Task: estimate the r²SCAN+rVV10 result for the reaction Hf-O + NH3 → Hf-NH2 + H-O of one molecule with one Hf-O bond in Hf2Si2O5N2 with an amorphous structure (at one 1.89 Å bond picked as typical, with the attacked Hf bonded to 3 O and 2 N, and the leaving O to 1 Si and 1 Hf at an angle of 157° to the bond, at the transition state) (remark: a learned potential made the glass; the attacked bond doesn't fully break).
Answer: partial charge of the attacked hafnium from Bader analysis 2.52 e, net atomic charge of the leaving O from Bader analysis -1.43 e, net Bader charge on the reacting molecule's N -1.36 e and net Bader charge on the transferring H 0.65 e